DFT results

[DFT-HSE06] LuInN2 (space group P3m1): computed least direct gap = 1.75 eV
[r2SCANh] ordered ZnI0.5Br2.5 (space group C2): computed least direct gap = 3.18 eV, computed band gap with spin-orbit coupling = 2.93 eV, density = 3.90 g/cm³, energy above competing phases = 13 meV/atom
[DFT-HSE06] Gd2Y2O4TeF2 (space group R-3m): computed least direct gap = 1.72 eV
[DFT-HSE06] K4Tl4Al6Si6O24ClF (space group P23): computed least direct gap = 5.25 eV
[DFT-HSE06] Ba3Sr2Ge2N6 (space group C2/c): computed least direct gap = 2.55 eV, density = 5.58 g/cm³, energy above competing phases = 27 meV/atom
[DFT-HSE06] ScCrTe3 (space group P6_322): computed least direct gap = 0.36 eV, density = 5.70 g/cm³, energy above competing phases = 88 meV/atom
[DFT-r2SCAN] Cu7Ni4Ti2VO14 (space group C2/m): computed least direct gap = 0.12 eV
[DFT-HSE06] AgPbZrVO6 (space group R3m): computed least direct gap = 3.21 eV